Q: What does r2SCAN give for GaYN$_2$ (space group P3m1)?
A: The lowest q = 0 optical phonon frequency ν$_{opt}$ (minus sign if imaginary) is 123.4 cm-1.

Task: estimate the PBE result for Cr$_3$FeO$_6$ (space group R3).
Answer: volume 9.9 Å^3/atom

Task: estimate the HSE06 result for tetragonal BaO2 (space group I4/mmm) (+1% uniaxial strain along [100]).
Answer: theoretical E$_g$^dir 3.725 eV

Task: estimate the r2SCAN result for a two-dimensional structure of H$_2$FeO$_2$ (biaxial in-plane strain ε = +0.5%).
Answer: vertical height h between the lowest and highest atoms 3.954 Å, shortest center-to-vertex distance in the Fe coordination polyhedron 2.131 Å and maximum first-shell Fe–neighbour separation r$_{max}$ 2.131 Å

Q: What does HSE06@PBE give for Mg3Zn5Te8 (space group Pmm2) (Pmm2 order with 54% unlike pairs)?
A: The theoretical E$_g$^dir is 2.271 eV.

Task: estimate the PBE result for MgGa$_2$As$_2$ (space group Cmmm) (remark: doubtful).
Answer: electronic density of states near the Fermi level (within about 0.2 eV) 0.362 states/eV per atom

Task: estimate the PET-MAD-S 1.6 (machine-learned potential) result for M'-type yttrium orthotantalate (biaxial ε$_∥$ = +1%, (100) plane).
Answer: energy difference ΔE with respect to the unstrained lattice 1.969 meV atom⁻¹ and average in-plane stress (tensile positive) 2.580 GPa

Task: estimate the PET-OMAD-S (machine-learned potential) result for Li$_4$Sb$_3$Br$_3$ (space group Cm).
Answer: volume 27.6 Å^3/atom

Task: estimate the PBEsol result for Sn$_2$Ge$_3$SiN$_8$ (space group Cm) (biaxial ε$_∥$ = +1.5%, (001) plane).
Answer: volume 11.0 Å^3/atom

Task: estimate the HSE06@PBE result for CdZn$_2$O$_3$ (space group Cm) (+2.25% strain along the [100] axis, no transverse cell relaxation).
Answer: theoretical E$_g$^dir 1.700 eV

Q: What does GLLB-SC give for Ge$_3$Sc$_2$Se$_3$Te$_3$ (space group C2/m) (ε_[001] = -0.8%, uniaxial)?
A: The theoretical E$_{gap}$ is 0.96 eV.

Q: What does HSE03 give for WNbCrN3 (space group R32)?
A: The theoretical E$_{gap}$ is 0.00 eV.